Simulation summary

r2SCAN meta-GGA predicts that wurtzite AlN doped with 50% Sc on the cation sites (fully relaxed, single Al24Sc24N48 SQS) has a static relative permittivity ε_r normal to c at constant strain of 10.25 and a κ_33 (static, fixed strain) of 17.02.

DFT-LDA gives wurtzite ZnO doped with 25% Cd on the cation sites ((0001) film, ε_xx = ε_yy = -2%, single SQS cell (Zn36Cd12O48)) (remark: not checked against measurements; the gap is narrow, which makes responses unsure) a static relative permittivity ε_r normal to c at constant strain of 11.25 and a κ_33 (static, fixed strain) of 11.53.

GGA-PBEsol predicts that wz-AlN:Sr,Zr with 4.17% Sr and 4.17% Zr as percentages of all cation sites (fully relaxed, single Al44Sr2Zr2N48 SQS) has a static relative permittivity ε_r normal to c at constant strain of 9.08 and a κ_33 (static, fixed strain) of 11.70.

r2SCAN+rVV10 predicts that wurtzite AlN doped with 25% Er on the cation sites (fully relaxed, single Al36Er12N48 SQS) has a static relative permittivity ε_r normal to c at constant strain of 9.39 and a κ_33 (static, fixed strain) of 11.92.

r2SCAN meta-GGA gives wurtzite AlN with B on 8.33% of the cation sites and Lu on 8.33% of the cation sites (stress-free, one quasi-random Al40B4Lu4N48 cell) a static relative permittivity ε_r normal to c at constant strain of 9.08 and a κ_33 (static, fixed strain) of 10.59.

r2SCAN meta-GGA gives wz-GaN:Zn,Zr with 16.7% Zn and 16.7% Zr as percentages of all cation sites ((0001) film, ε_xx = ε_yy = +2%, single SQS cell (Ga32Zn8Zr8N48)) (remark: not checked against measurements) a static relative permittivity ε_r normal to c at constant strain of 11.98 and a κ_33 (static, fixed strain) of 16.53.

DFT-LDA predicts that wurtzite Al0.67Sc0.33N with Y on 16.7% of the cation sites ((0001) film at -1% biaxial strain, one quasi-random Al24Sc16Y8N48 cell) (remark: not checked against measurements) has a static relative permittivity ε_r normal to c at constant strain of 10.95 and a κ_33 (static, fixed strain) of 15.84.

r2SCAN+rVV10 predicts that wurtzite Al0.75Sc0.25N doped with 16.7% Y on the cation sites ((0001) film, ε_xx = ε_yy = +1%, single SQS cell (Al28Sc12Y8N48)) (remark: not checked against measurements) has a static relative permittivity ε_r normal to c at constant strain of 10.47 and a κ_33 (static, fixed strain) of 15.13.

DFT-LDA gives wurtzite GaN with Zn on 8.33% of the cation sites and Si on 8.33% of the cation sites (stress-free, one quasi-random Ga40Zn4Si4N48 cell) (remark: not checked against measurements) a static relative permittivity ε_r normal to c at constant strain of 9.99 and a κ_33 (static, fixed strain) of 11.09.

r2SCAN+rVV10 gives wurtzite GaN with Mg on 4.17% of the cation sites and Si on 4.17% of the cation sites (stress-free, one quasi-random Ga44Mg2Si2N48 cell) (remark: not checked against measurements) a static relative permittivity ε_r normal to c at constant strain of 9.50 and a κ_33 (static, fixed strain) of 10.47.

DFT-LDA gives wurtzite GaN doped with 16.7% Y on the cation sites ((0001) film, ε_xx = ε_yy = +3%, single SQS cell (Ga40Y8N48)) (remark: not checked against measurements) a static relative permittivity ε_r normal to c at constant strain of 11.78 and a κ_33 (static, fixed strain) of 14.14.

GGA-PBEsol predicts that wz-AlN:Zn,Hf with 25% Zn and 25% Hf as percentages of all cation sites (fully relaxed, single Al24Zn12Hf12N48 SQS) has a static relative permittivity ε_r normal to c at constant strain of 10.98 and a κ_33 (static, fixed strain) of 18.36.